First-principles data

1. ordered PbHf₀.₂₅Zr₀.₇₅S₃ (Pm, #6): MACE-MPA-0 (machine-learned potential) bulk modulus K 30 GPa
2. Ta4V3W (P4/mmm): PET-OMAD-S (machine-learned potential) bulk modulus K 182 GPa
3. SrPbMgH₆ (P3m1, #156): DFT-r2SCAN bulk modulus K 33 GPa
4. MoTiSn2Se8 (C2/m): PET-OMat-S (machine-learned potential) bulk modulus K 27 GPa
5. Zr₂Nb₂Si₃ (C2/m, #12): DFT-PBEsol bulk modulus K 144 GPa
6. LiSmS₂ (Fd3̄m, #227): MACE-MPA-0 (machine-learned potential) bulk modulus K 42 GPa
7. Ti₆VCrMn₈ (I4/mmm, #139): DFT-PBEsol bulk modulus K 217 GPa
8. K₂NbRuO₆ (Fm3̄m, #225): DFT-PBEsol bulk modulus K 192 GPa
9. MoCoSi (Pnma, #62): DFT-PBEsol bulk modulus K 263 GPa
10. Pt4NiHg (P4/mmm): MACE-MPA-0 (machine-learned potential) bulk modulus K 204 GPa
11. TiFeNiZn (F4̄3m, #216): PET-OMat-S (machine-learned potential) bulk modulus K 164 GPa
12. Ga2Zr6SO (Fm-3m): SevenNet-0 (machine-learned potential) bulk modulus K 145 GPa